Ru-Cu compound Ru3Cu [P-6m2, no. 187] / r²SCAN / near-Fermi-level density of states (DOS, window half-width ≈ 0.2 eV): 0.701 states/eV per atom / average Fermi velocity: 5.317 10⁵ m/s / G_H: 127.9 GPa / Young's modulus (Voigt–Reuss–Hill average): 331.2 GPa / C11: 497.9 GPa / C12: 177.8 GPa
B1 LaP, at 4 GPa / rSCAN / near-Fermi-level density of states (DOS, window half-width ≈ 0.2 eV): 0.054 states/eV per atom
W-Ti compound W7Ti [P-4m2, no. 115] / r²SCAN / near-Fermi-level density of states (DOS, window half-width ≈ 0.2 eV): 0.639 states/eV per atom
ThCr2Si2-type Ir2LaSi2 / optB88-vdW / near-Fermi-level density of states (DOS, window half-width ≈ 0.2 eV): 0.374 states/eV per atom
NiCaBN [P4/nmm, no. 129] / GGA-PBE / near-Fermi-level density of states (DOS, window half-width ≈ 0.2 eV): 0.157 states/eV per atom
Cu2Al3 [P-3m1], +2% biaxial strain in the (0001) plane / r²SCAN / near-Fermi-level density of states (DOS, window half-width ≈ 0.2 eV): 0.238 states/eV per atom / strain energy: 9.985 meV per atom / mean in-plane normal stress in the tension-positive convention: 5.147 GPa
VNbCN [R3m] / r²SCAN / near-Fermi-level density of states (DOS, window half-width ≈ 0.2 eV): 0.412 states/eV per atom / average Fermi velocity: 4.693 10⁵ m/s / isotropically averaged Drude plasma energy: 5.105 eV / ab-plane unscreened plasma frequency: 5.663 eV / intraband plasma frequency ω_p (E ∥ c): 3.748 eV / direction-averaged resistivity scaling figure of merit (ρ_0λ): 9.575 10⁻¹⁶ Ω m²
zirconium tantalum carbide (ZrTa2C3) [P-3m1, no. 164] / r2SCAN+rVV10 / near-Fermi-level density of states (DOS, window half-width ≈ 0.2 eV): 0.270 states/eV per atom